Simulation summary

r2SCAN on HSE06 geometries gives Nb replacing Hf paired with In replacing Hf (Nb_Hf–In_Hf) in monoclinic HfO₂ [P2₁/c] (charge -1, spin 1/2, about C1 symmetry, nucleus: Hf with 7 O at 2.05 to 2.25 Å, 3.3 Å from the atom with the most spin) (remark: hardly checked against measurements for such a metal; the isotropic part lacks core polarization) a Hf-177 isotropic HFCC of 9.21 MHz and a ¹⁷⁷Hf dipolar HFC A_dip (A∥ = A_iso + 2A_dip) of 0.21 MHz. HSE06 gives Ti replacing Hf paired with F replacing O (Ti_Hf–F_O) in zircon-type HfSiO₄ (charge -1, spin 1, about Cs symmetry, nucleus: Hf with 8 O at 2.10 to 2.31 Å, 3.55 Å from the atom with the most spin) (remark: hardly checked against measurements for such a metal; the isotropic part lacks core polarization) a Hf-177 isotropic HFCC of 6.25 MHz and a ¹⁷⁷Hf dipolar HFC A_dip (A∥ = A_iso + 2A_dip) of -0.16 MHz. HSE06 predicts that Y replacing Hf paired with Ga replacing Hf (Y_Hf–Ga_Hf) in ordered Hf₀.₅Zr₀.₅O₂ [Pc] (polar orthorhombic phase, Hf and Zr in alternate (001) planes, charge -1, spin 1/2, about C1 symmetry, nucleus: Hf with 7 O at 2.05 to 2.24 Å, 3.64 Å from the atom with the most spin) (remark: a lower, rearranged state exists; the isotropic part lacks core polarization) has a Hf-177 isotropic HFCC of -8.62 MHz and a ¹⁷⁷Hf dipolar HFC A_dip (A∥ = A_iso + 2A_dip) of 0.30 MHz.